Simulation summary

When NiIrSbO$_6$ [P4$_2$nm] is calculated with DFT (r2SCAN), the Néel temperature T$_N$ is 187 K, the T$_{MF}$ is 251 K, the Curie–Weiss temperature is 28 K, the bandwidth of the spin-wave dispersion is 113 meV and the highest magnon speed is 17 km/s.

We ran r2SCAN+rVV10 on VOF$_3$ [Pc] and found that its V root mean square displacement (1D RMSD) at 0 K is 0.043 angstrom, its O root mean square displacement (1D RMSD) at 0 K is 0.064 angstrom and its F root mean square displacement (1D RMSD) at 0 K is 0.068 angstrom.